LaZnAsN (R3m) | PET-OMat-S (machine-learned potential) | energy of formation -0.8 eV/atom
α-Sr2VO4, (100) slab, 7.6 Å thick layer | HSE12s | net moment 0.1 μB/atom
LaAgInGa (F-43m) | MACE-MPA-0 (machine-learned potential) | shear modulus (Hill average) 13.53 GPa | Young's modulus (Hill average) 37.60 GPa | elastic constant C11 79.88 GPa | elastic constant C12 45.11 GPa | elastic constant C44 11.43 GPa | Poisson's ratio (Hill average) 0.390
Ca2LaCu4Ga2 (C2/m), neutral Ca-site vacancy (V_Ca), 27 atoms per supercell | r2SCAN meta-GGA | density of states within about 0.4 eV of the Fermi level 0.537 states/eV per atom
FePt6 (Immm) | SevenNet-0 (machine-learned potential) (remark: doubtful: it relaxed to a cell whose proportions differ from the given one's by over 8%) | volume 15 Å³/atom
Ba2Ca2SbBiS (I4mm), Se at the S position (Se_S), 1 of 5 replaced | MS-PBEl (remark: doubtful: it includes the strain energy of another functional's geometry) | substitution energy 0.7 eV
Be17Ta2 (R-3m), neutral B interstitial (B_i), 38-atom supercell, Be-rich conditions | r2SCAN meta-GGA | defect formation energy 1.8 eV
germanium monophosphide (GeP) (R-3m), two-dimensional (2D) nanosheet, 4 monolayers | r²SCAN+D3(BJ) | electron affinity 4.8 eV
Nb5Si3 (P63/mcm), Ge substituting for Si, 1 in 12 | r2SCAN meta-GGA | substitution energy 0.3 eV
Sc3SeS2 (Immm), (001) slab, 16.7 Å thick layer | DFT (PBEsol) | work function 3.1 eV
IrRhZnGa (F-43m), (110) slab, 6.3 Å thick layer | r²SCAN+SOC | work function 4.8 eV
CrB-type nickel monoboride, Ge at the Ni position (Ge_Ni), 1 of 12 replaced | r2SCAN meta-GGA | lattice constant a 3.013 Å | lattice constant b 7.293 Å | lattice constant c 2.982 Å | mean distance from the doped site to its 7 nearest neighbours 2.231 Å | change in volume per atom 3.729 %
CaCu2Ge (P63/mmc), (10-10) slab, 3.6 Å thick layer | DFT-LDA (remark: doubtful) | density of states within about 0.2 eV of the Fermi level 0.395 states/eV per atom
ZrSn3O8 (I-42m) | mBEEF | energy of formation -2.2 eV/atom
Be2GeSiAs3P (P1) | DFT (PBEsol) | mean electron mass 0.30 m_e
Mg2Y3 (P4/mmm), (110) slab, 10.4 Å thick layer | HSE06 hybrid DFT | density of states within about 0.2 eV of the Fermi level 0.920 states/eV per atom